According to r²SCAN, La5YIn6 (Immm) has a density of states within about 0.4 eV of the Fermi level of 0.614 states/eV per atom.
According to r2SCAN+SOC, Ir2La3 (#148) has a density of states within about 0.4 eV of the Fermi level of 0.757 states/eV per atom.
At the LDA level, magnesium-site lead (Pb_Mg) in Au4Mg4Ba5 (#2) (1 out of 8) shows a density of states within about 0.4 eV of the Fermi level of 0.652 states/eV per atom.
At the HSE06 level, SnZn5Y6 (#71) shows a density of states within about 0.4 eV of the Fermi level of 0.547 states/eV per atom.